According to rev-vdW-DF2, Hf_Si in ScSi(010) (Sc-terminated, site depth 2.1 Å) (axes labelled so that c < a < b, relaxed Hf sits off its lattice site) (remark: a host atom moved far off its site) has a height of Hf above the clean surface's top atoms of -1.46 Å, a displacement of Hf from the lattice site of 0.90 Å, a distance from Hf to the nearest Si of 2.67 Å, a distance from Hf to the nearest Sc of 2.81 Å, a Bader charge of Hf of -0.20 e and a largest displacement of a host atom of 1.48 Å.